crystal	theory	remark	result
hexagonal MoS2(0001)/tetragonal AgAlS2(101) junction	r2SCAN+rVV10 with HSE06 band edges	-	valence offset (film less substrate) 0.47 eV; conduction offset (film less substrate) -1.27 eV
PtSi/GaSb(100) stack	r2SCAN	-	interface energy 0.47 J/m²
P63/mmc Ta2GaC(0001) on I4/mmm Li2CN2(101)	r2SCAN+rVV10	this method failed a lab check: work of separation	work of separation 0.76 J/m²
Hf3Rh5/4H-SiC(000-1) stack	r2SCAN with HSE06 band edges	this method failed its lab check	electron barrier 1.25 eV; hole barrier 1.88 eV